First-principles data

crystal & system & method & remark & Bader charge on Cl in the ground state [e] & Q_Bader of Cl (final state, incl. core-hole charge) [e] & adsorbate Bader electron gain in the core-hole state (overstates charge transfer) \\
\hline
hydroxylated monoclinic HfO2(001), with 7.6 bridging OH per nm² & Cl atom (bonded to Al; accepting an H bond from O; one of 2 alike) of intact adsorbed AlCl3, coverage 0.95 per nm² & r²SCAN on r²SCAN+rVV10 geometries & at best metastable, as a reacted form is lower & -0.80 & 0.02 & 0.12 \\